Simulation summary

tetragonal ordered Na$_{0.5}$Li$_{0.5}$Cl (P4/mmm)
functional: PET-OMat-S (machine-learned potential)
remark: doubtful: the cell and its end members may not have kept one structure
NaCl–LiCl mixing energy (Fm$\bar{3}$m endmembers as reference): 37.56 meV per atom